Computed values

Pd12Ti6Mg in R-3
functional: r2SCAN
plasma frequency: 1.39 eV
rms Fermi velocity: 1.24 ×10⁵ m/s
resistivity times mean free path: 34.8 ×10⁻¹⁶ Ω m²
lowest plasma frequency: 1.32 eV
highest plasma frequency: 1.52 eV
resistivity times mean free path along best axis: 29.5 ×10⁻¹⁶ Ω m²